First-principles data

- otherwise clean Si(001)-2×1, band of the Ge-H stretch of GeH bonded to three Si (one mode per cell) at the reacting site before the step H* + H* → H2(g) (at neighbouring atoms of two dimers in one row (Si-H and Ge-H)), 2.4 nm² cell: DFT (PBEsol) mean length of the stretching bonds 1.544 Å
- α-cristobalite SiO2(101) with 4.9 single silanols per nm², band of the symmetric C-H stretch of CH3 bonded to N (4 modes per cell) at the reacting site before the step O-Hf(C5H5)(NMe2)2* → O-HfH(C5H5)(NMe2)* + MeN=CH2 (earlier: HfCp(NMe2)3 binds at O-H and loses NMe2 as HNMe2), 1.6 nm² cell: rev-vdW-DF2 mean length of the stretching bonds 1.109 Å
- β-Si3N4(0001) with 6.0 NH2 and 6.0 NH per nm², band of the N-H stretch of hydrogen-bonded NH bonded to two Si (the lower in wavenumber of 2 such; one mode per cell) at the reacting site after the step N-H* + SiMe3Cl → N-SiMe2Cl* + CH4, 1.5 nm² cell: rev-vdW-DF2 (remark: the product may have lower forms) mean length of the stretching bonds 1.043 Å